| formula | symmetry | case | theory | result |
|---|---|---|---|---|
| monoclinic PdGeS3 | C2/m, #12 | P dopant on a S site (PS) | the study of a defect (r2SCAN+rVV10, against HSE06's band edges) | defect's formation energy in mid-gap, under the growth that favours it 1.59 eV |
| monoclinic Ga3InN4 | Cm, #8 | Pd dopant on a Ga site (PdGa) | the study of a defect (r2SCAN, against HSE06's band edges) | defect's formation energy in mid-gap, under the growth that favours it 5.48 eV; defect's formation energy in mid-gap on its cheapest site, under the growth that favours it 5.48 eV |
| coesite (silica) | - | interstitial Zn atom (Zn_i) | the study of a defect (r2SCAN, against HSE06's band edges) | defect's formation energy in mid-gap, under the growth that favours it 3.54 eV; interstitial's formation energy in mid-gap, from its element 3.54 eV |
| orthorhombic zinc tin nitride | Pna21, #33 | Ga dopant on a Sn site (GaSn) | the study of a defect (r2SCAN, against HSE06's band edges) | defect's formation energy in mid-gap, under the growth that favours it 1.36 eV; defect's formation energy in mid-gap on its cheapest site, under the growth that favours it 1.36 eV |
| triclinic Re6TlSe8Cl3 | P-1, #2 | As dopant on a Se site (AsSe) | the study of a defect (r2SCAN+rVV10, against HSE06's band edges) | defect's formation energy in mid-gap, under the growth that favours it 0.32 eV |
| tetragonal Hg2CuBSe4 | I-4, #82 | interstitial H atom (H_i) | the study of a defect (r2SCAN, against HSE06's band edges) | defect's formation energy in mid-gap, under the growth that favours it 1.21 eV |
| AlS | R3m | interstitial Ni | the study of a defect (r2SCAN+rVV10, against HSE06's band edges) | defect's formation energy in mid-gap, under the growth that favours it 1.69 eV; interstitial's formation energy in mid-gap, from its element 0.08 eV |
| Sc4Hf3O12 | P-1 | interstitial F | the study of a defect (r2SCAN, against HSE06's band edges) | defect's formation energy in mid-gap, under the growth that favours it 0.32 eV; mid-gap cost of interstitial F from its element -2.82 eV |
| orthorhombic TeF4 (tellurium tetrafluoride) | P212121, #19 | Sb dopant on a Te site (SbTe) | the study of a defect (r2SCAN+rVV10, against HSE06's band edges) | defect's formation energy in mid-gap, under the growth that favours it 0.30 eV |
| tetragonal Cd4Te2SeS | I-42m, #121 | interstitial Ag atom (Ag_i) | the study of a defect (r2SCAN+rVV10, against HSE06's band edges) | defect's formation energy in mid-gap, under the growth that favours it 0.58 eV; interstitial's formation energy in mid-gap, from its element 0.58 eV |
| alpha-Ga4GeO8 | - | vanadium dopant on a Ge site | the study of a defect (r2SCAN, against HSE06's band edges) | defect's formation energy in mid-gap, under the growth that favours it 0.06 eV |
| zinc metagermanate ilmenite | - | interstitial Li atom (Li_i) | the study of a defect (r2SCAN, against HSE06's band edges) | defect's formation energy in mid-gap, under the growth that favours it -0.05 eV; interstitial's formation energy in mid-gap, from its element -2.55 eV |
| rhombohedral ScCsS2 | R-3m, #166 | P dopant on a S site (PS) | the study of a defect (r2SCAN+rVV10, against HSE06's band edges) | defect's formation energy in mid-gap, under the growth that favours it 1.46 eV |
| cubic AlIn3P4 | P-43m, #215 | Ge dopant on a P site (GeP) | the study of a defect (r2SCAN, against HSE06's band edges) | defect's formation energy in mid-gap, under the growth that favours it 0.83 eV |
| MgAl2GeN4 | I-42m | interstitial Se | the study of a defect (r2SCAN, against HSE06's band edges) | defect's formation energy in mid-gap, under the growth that favours it 9.51 eV; interstitial's formation energy in mid-gap, from its element 7.44 eV |
| tetragonal AlInCu2Te4 | I-4, #82 | Cd dopant on an In site (CdIn) | the study of a defect (r2SCAN+rVV10, against HSE06's band edges) | defect's formation energy in mid-gap, under the growth that favours it -0.18 eV |
| orthorhombic ZrO2 (zirconia) | Pca21, #29 | interstitial Al atom (Al_i) | the study of a defect (r2SCAN, against HSE06's band edges) | defect's formation energy in mid-gap, under the growth that favours it -0.18 eV; interstitial's formation energy in mid-gap, from its element -0.68 eV |
| tetragonal HfZrO4 (HZO) | P-4m2, #115 | Mg dopant on a Hf site (MgHf) | the study of a defect (r2SCAN, against HSE06's band edges) | defect's formation energy in mid-gap, under the growth that favours it -0.21 eV |
| rhombohedral GeAs2Se4 | R-3m, #166 | Ag dopant on a Ge site (AgGe) | the study of a defect (r2SCAN+rVV10, against HSE06's band edges) | defect's formation energy in mid-gap, under the growth that favours it -0.59 eV; defect's formation energy in mid-gap on its cheapest site, under the growth that favours it -0.59 eV |
| tetragonal CdMgS2 | P-4m2, #115 | Sb dopant on a S site (SbS) | the study of a defect (r2SCAN, against HSE06's band edges) | defect's formation energy in mid-gap, under the growth that favours it 2.22 eV |
| tetragonal PtS (platinum(II) sulfide) | P42/m, #84 | interstitial H atom (H_i) | the study of a defect (r2SCAN, against HSE06's band edges) | defect's formation energy in mid-gap, under the growth that favours it 0.50 eV |
| Bi3Al5O12 | Ia-3d | Pb on Bi's site | the study of a defect (r2SCAN, against HSE06's band edges, with one trapped carrier's self-interaction removed) | defect's formation energy in mid-gap, under the growth that favours it -0.06 eV; defect's formation energy in mid-gap on its cheapest site, under the growth that favours it -0.06 eV |
| chalcopyrite CdGeAs2 | I-42d | interstitial H | the study of a defect (r2SCAN, against HSE06's band edges) | defect's formation energy in mid-gap, under the growth that favours it 1.30 eV |
| triclinic Ge4SeS3 | P-1, #2 | Li dopant on a Ge site (LiGe) | the study of a defect (r2SCAN+rVV10, against HSE06's band edges) | defect's formation energy in mid-gap, under the growth that favours it 0.13 eV |
| monoclinic TiGeTe6 | C2/m, #12 | interstitial Ag atom (Ag_i) | the study of a defect (r2SCAN+rVV10, against HSE06's band edges) | defect's formation energy in mid-gap, under the growth that favours it 0.36 eV; interstitial's formation energy in mid-gap, from its element 0.25 eV |
| luzonite-type GaIn3As4 | P-43m, #215 | Si dopant on an As site (SiAs) | the study of a defect (r2SCAN+rVV10, against HSE06's band edges) | defect's formation energy in mid-gap, under the growth that favours it 0.92 eV |
| cubic GaIn3P4 | P-43m, #215 | Cd dopant on an In site (CdIn) | the study of a defect (r2SCAN, against HSE06's band edges) | defect's formation energy in mid-gap, under the growth that favours it 0.37 eV |
| monoclinic Al7GaN8 | Cm, #8 | Ni dopant on an Al site (NiAl) | the study of a defect (r2SCAN, against HSE06's band edges) | defect's formation energy in mid-gap, under the growth that favours it 3.47 eV |
| cubic Ga5In3O12 | Ia-3d, #230 | interstitial As atom (As_i) | the study of a defect (r2SCAN, against HSE06's band edges) | defect's formation energy in mid-gap, under the growth that favours it 0.68 eV; interstitial's formation energy in mid-gap, from its element 0.68 eV |
| rhombohedral AlGaSbAs | R3m, #160 | interstitial O atom (O_i) | the study of a defect (r2SCAN, against HSE06's band edges) | defect's formation energy in mid-gap, under the growth that favours it 2.96 eV; interstitial's formation energy in mid-gap, from its element -2.01 eV |
| Ruddlesden-Popper strontium orthotitanate | I4/mmm, #139 | Bi dopant on a Ti site (BiTi) | the study of a defect (r2SCAN, against HSE06's band edges, with one trapped carrier's self-interaction removed) | defect's formation energy in mid-gap, under the growth that favours it 0.98 eV; defect's formation energy in mid-gap on its cheapest site, under the growth that favours it 0.98 eV |
| InGa2AlO6 | C2/c | interstitial N | the study of a defect (r2SCAN, against HSE06's band edges) | defect's formation energy in mid-gap, under the growth that favours it 5.76 eV; interstitial's formation energy in mid-gap, from its element 4.73 eV |